Calculated properties

When the reaction Ru(EtCp)* + H2 → RuH(EtCp)* + H* (with that H on an atom that held the fragment) on amorphous MoO3 with 4.1 OH per nm² (a model of molybdenum's native oxide), carrying the product of O-H* + Ru(EtCp)(NC4H4) → O-Ru(EtCp)* + pyrrole (A = 1.46 nm² per cell) is calculated with HSE06-D3(BJ)//r2SCAN+rVV10 (remark: not checked against measurements; one patch of a glass that a learned potential made; the precursor's own reaction is doubtful), the reaction energy from the separated reactants to the adsorbed products is -0.73 eV.

When the reaction F* + HfCl4 → Cl* + HfFCl3 on amorphous HfO2 slab terminated by 6.7 F per nm² (A = 1.19 nm² per cell) is calculated with rev-vdW-DF2//r2SCAN+rVV10 (remark: not checked against measurements; one patch of a glass that a learned potential made; the slab has a lower form), the reaction energy from the separated reactants to the adsorbed products is -1.31 eV, the ΔE, separated reactants → separated products is 0.05 eV and the desorption energy of the gaseous by-product is 1.37 eV.